Computed values

r2SCAN meta-GGA predicts that N diffusion along the coincidence interface of Ru(0001) with N-terminated WC-type TaN(0001) (matched at 16:13 surface cells, rotated by 13.9°, TaN strained by 2.2% and 2.2%) (remark: this method missed its lab check; an idealized interface) has an energy of substitutional N above the most favourable N configuration there of 0.00 eV.